Calculated properties

formula & symmetry & case & theory & remark & surface energy [J/m2] \\
\hline
ScTiIr & P-62m & (10-10) surface, 15.0 Å film & PET-MAD-S 1.6 (machine-learned potential) & - & 2.16 \\
hafnium vanadium nitride (Hf₂VN₃) & P-3m1, No. 164 & (10-10) surface plane, t_film = 5.4 Å & HSE06 & doubtful: it includes the strain energy of another functional's geometry & 2.22 \\
magnesium nickel oxide (Mg₄NiO₅) & C2/m, No. 12 & (100) surface plane, t_film = 4.3 Å & PBEsol+SOC & doubtful: it includes the strain energy of another functional's geometry & 3.14 \\
potassium gallium selenide (KGaSe₂) & C2/c, No. 15 & (001) surface plane, t_film = 5.4 Å & HISS & doubtful: it includes the strain energy of another functional's geometry & 0.30 \\
Sc₄Pt₂Ag intermetallic & R-3m, No. 166 & (10-11) surface plane, t_film = 7.9 Å & PBEsol & - & 1.50 \\
scandium niobium boride (ScNb₂B₆) & P6/mmm, No. 191 & (10-10) surface plane, t_film = 4.6 Å & PBEsol & - & 4.07 \\
Ni₇Al intermetallic & I4/mmm, No. 139 & (100) surface plane, t_film = 8.7 Å & GAM & doubtful: it includes the strain energy of another functional's geometry & 2.34 \\
V₃Cr₂Ru intermetallic & P4/mmm, No. 123 & (101) surface plane, t_film = 11.0 Å & GAM & doubtful: it includes the strain energy of another functional's geometry & 3.81 \\
ordered Hg₀.₅Zn₀.₅Se(110) surface & I-42d, No. 122 & t_film = 4.2 Å & LDA & doubtful: it includes the strain energy of another functional's geometry & 0.33 \\
Ni₃Cu intermetallic & P4/mmm, No. 123 & (110) surface plane, t_film = 7.0 Å & vdW-DF-cx & doubtful: it includes the strain energy of another functional's geometry & 2.81 \\
strontium magnesium hydride (SrMg₂H₆) & P-31m, No. 162 & (11-20) surface plane, t_film = 10.2 Å & HSE06 & doubtful: the cells may differ in a second way, such as a distortion that only some of them made, so their differences needn't come from the stated change & 0.47 \\
beryllium mercury telluride (BeHg₄Te₅) & Cm, No. 8 & (010) surface plane, t_film = 6.7 Å & PBEsol & - & 0.21 \\
AlB2-type zirconium boride(10-11) surface & P6/mmm, No. 191 & t_film = 10.8 Å & optB88-vdW & doubtful: it includes the strain energy of another functional's geometry & 3.05 \\
zircon-type hafnium(IV) silicate(110) surface & - & t_film = 4.6 Å & vdW-DF-C09 & doubtful: it includes the strain energy of another functional's geometry & 1.75 \\
tantalum tin selenide (Ta₂SnSe₄) & Imm2, No. 44 & (100) surface plane, t_film = 3.4 Å & HSE06 & doubtful: it includes the strain energy of another functional's geometry & 0.81 \\
Ca₂Mg₂Cu intermetallic & R-3m, No. 166 & (11-20) surface plane, t_film = 10.4 Å & HSE06 & doubtful: it includes the strain energy of another functional's geometry & 0.67 \\